First-principles data

Q: What does HSE give for a near-interfacial V_Si center in a Si4O5N2-on-Si(001) stack (2.1 Å into the Si from interface 1, Si coordination 4) (remark: one site in one model; a nearby site is lower; a lower state of another sort isn't counted; a broken-symmetry spin state; this method missed its lab check)?
A: The (0/-1) charge transition level above the VBM of amorphous Si4O5N2 is 3.30 eV and the trap depth below the conduction band of amorphous Si4O5N2, 0/-1 transition is 2.70 eV.